Simulation summary

DD-PBE0 gives Cl occupying the oxygen site in a-InGaZnO$_4$ (mean over sites, Fermi level at the conduction band minimum, against ½Cl2 and ½O2) (remark: a learned potential made the glass; not checked against measurements; some of its traps are shallow in r2SCAN, and may ionise in a larger cell) an energy of formation for charge state -1 of 2.79 eV.
r²SCAN+rVV10//rev-vdW-DF2 gives CF$_2$C(O)O adsorbed on the Rh (211) facet (remark: the same calculation in rev-vdW-DF2 missed its lab check; the slab's lower magnetic state isn't used) a formation energy relative to H$_2$O(g), CH$_4$(g), HF(g) and H$_2$(g) of 3.54 eV.
optB88-vdW//rev-vdW-DF2 predicts that the CH$_3$CCHCCH adsorbate on the Al/Co-terminated CoAl(110) facet (remark: the same calculation in rev-vdW-DF2 missed its lab check) has a ΔE$_{form}$ (ref. CH$_4$(g) and H$_2$(g)) of 4.61 eV.
r²SCAN+rVV10//rev-vdW-DF2 predicts that SiCl2F adsorbed on Si-terminated tetragonal MoSi2(112) (remark: the same calculation in rev-vdW-DF2 missed its lab check) has a formation energy relative to HF(g), SiH$_4$(g), HCl(g) and H$_2$(g) of -4.08 eV.
r²SCAN gives F_O in amorphous In-Ga-Zn-O (In:Ga:Zn = 4:2:3) (at an O site originally bonded to In at 2.09 Å, In at 2.19 Å, In at 2.24 Å, In at 2.28 Å, Fermi level at the conduction band minimum, against ½F2 and ½O2) (remark: a learned potential made the glass; not checked against measurements; one site in one model; in a larger cell the conduction band may take its electrons) an energy of formation for charge state -1 of 0.27 eV.
RPBE//rev-vdW-DF2 predicts that the CH$_2$CHCH$_2$ adsorbate on the Ni/Si-terminated NiSi(111) facet (remark: the same calculation in rev-vdW-DF2 missed its lab check) has a ΔE$_{form}$ (ref. CH$_4$(g) and H$_2$(g)) of 2.25 eV.
DD-PBE0 predicts that amorphous gallium zinc oxide (1:5 Ga:Zn) with one O replaced by F (at an O site originally bonded to Ga at 1.82 Å, Ga at 1.84 Å, Zn at 1.98 Å, Fermi level at the conduction band minimum, against ½F2 and ½O2) (remark: a learned potential made the glass; not checked against measurements; one site in one model; the ion has left its site, so it's more like an interstitial near a neutral vacancy) has an energy of formation for charge state -1 of -0.33 eV.
rev-vdW-DF2 gives C$_2$H$_5$ adsorbed on the Mo (110) facet (remark: this method missed its lab check) a ΔE$_{form}$ (ref. CH$_4$(g) and H$_2$(g)) of 0.40 eV.